First-principles data

Calculations on a Pt atom occupying a Pd lattice site (PtPd) (next to 8 Pd and 4 Ta) in BiPd6Ta [P4/mmm] (substituted fraction x = 1/24) with HSE12s yield a near-Fermi-level density of states (DOS, window half-width ≈ 0.4 eV) of 0.442 states/eV per atom.
With r2SCAN+D3(BJ), we obtain for a neutral N vacancy in CaInN [P4/nmm] (24-atom cell) a near-Fermi-level density of states (DOS, window half-width ≈ 0.4 eV) of 0.117 states/eV per atom.
With r²SCAN, we obtain for Mg2Zr5ScRu4 [I4/mmm] a near-Fermi-level density of states (DOS, window half-width ≈ 0.4 eV) of 0.538 states/eV per atom and a mixing energy relative to MgSc3Ru2 and MgZr3Ru2 in the P4/mmm structure of -0.514 meV atom⁻¹.
With PBEsol+SOC, we obtain for matlockite-type cerium oxychloride a near-Fermi-level density of states (DOS, window half-width ≈ 0.4 eV) of 2.245 states/eV per atom, a highest spin moment of any atom of 0.881 Bohr magnetons and a highest atom-resolved orbital moment mL in absolute value of 1.161 Bohr magnetons.
With HSEsol+SOC, we obtain for an Au atom occupying an Al lattice site (AuAl) in aluminum diboride (AlB2) [P6/mmm] (substituted fraction x = 1/24) a near-Fermi-level density of states (DOS, window half-width ≈ 0.4 eV) of 0.117 states/eV per atom.
Calculations on a Se atom occupying a S lattice site (SeS) in InSc2S [R-3m] (substituted fraction x = 1/7) with HSE yield a near-Fermi-level density of states (DOS, window half-width ≈ 0.4 eV) of 0.381 states/eV per atom.
Calculations on the neutral Sn self-interstitial (Sn_i) in Pt2SnNbS8 [C2/m] (24 atoms/cell) with r2SCAN+rVV10 (remark: doubtful: the average over energy may be far from the value at the Fermi level itself, and can even change the other way) yield a near-Fermi-level density of states (DOS, window half-width ≈ 0.4 eV) of 0.327 states/eV per atom.
With HSE, we obtain for Ga4AgIr3La2 [P-4m2] a near-Fermi-level density of states (DOS, window half-width ≈ 0.4 eV) of 0.585 states/eV per atom.